Calculated properties

| compound | symmetry | case | theory | remark | calculated energy band gap [eV] |
|---|---|---|---|---|---|
| SrIrNiSb2 | - | (100)-oriented slab, thickness: approx. 11 Å, indexing: ordered cell, substitution: Rh for outermost Ir | PBEsol | - | 0.00 |
| Y12SiGeTe6Se4 | C2/m | - | HSE06 | - | 0.00 |
| Zr6VGa2(10-10) surface | P-62m | slab thickness = 19.6 Å | optB88-vdW | - | 0.00 |
| ScAuZnAl | F-43m | - | HSE06 | - | 0.00 |
| CoAs2O6(10-11) surface | P-31m | slab thickness = 12.1 Å | PBEsol+DMFT | not the ground state | 2.75 |
| YPt3As(100) surface | I4mm | slab thickness = 8.0 Å | r²SCAN+SOC | - | 0.00 |
| Pd3Bi(100) surface | Pmma | slab thickness = 16.4 Å | HSE12 | - | 0.00 |
| PdTeO3 | P21/m | - | r2SCAN | - | 0.78 |